Simulation summary

tetragonal SrTiO₃ (I4/mcm), Ti-site Au (AuTi), defect charge of -3 by r²SCAN (remark: such values missed their lab check, which had only other elements) => Sr 3d core-electron binding energy shift ΔCEBE referenced to defect-free bulk (initial-state model, mean of 2 atoms at a distance of 2.9 Å from the defect centre) -0.18 eV, Ti 2p core-electron binding energy shift ΔCEBE referenced to defect-free bulk (initial-state model, mean of 2 atoms at a distance of 3.3 Å from the defect centre) -0.33 eV, Sr 3d core-electron binding energy shift ΔCEBE referenced to defect-free bulk (initial-state model, mean of 3 atoms at a distance of 3.5 Å from the defect centre) -0.18 eV, Ti 2p core-electron binding energy shift ΔCEBE referenced to defect-free bulk (initial-state model, mean of 2 atoms at a distance of 4.0 Å from the defect centre) -0.70 eV, Ti 2p core-electron binding energy shift ΔCEBE referenced to defect-free bulk (initial-state model, mean of 2 atoms at a distance of 4.6 Å from the defect centre) -0.71 eV